DFT results

| Compound | Symmetry | Theory | Result |
|---|---|---|---|
| hydrochlorothiazide form I (C₇H₈ClN₃O₄S₂) | - | r²SCAN+rVV10 | mean Bader atomic volume of carbon 10.2 Å^3; mean Bader atomic volume of hydrogen 4.4 Å^3; mean Bader atomic volume of oxygen 18.1 Å^3; mean Bader atomic volume of nitrogen 14.7 Å^3; mean Bader atomic volume of sulfur 5.6 Å^3; mean Bader atomic volume of chlorine 30.5 Å^3 |
| Ti₈C₃N | P6₃mc | DFT (r2SCAN) | mean Bader atomic volume of titanium 12.8 Å^3; mean Bader atomic volume of carbon 13.6 Å^3; mean Bader atomic volume of nitrogen 12.6 Å^3 |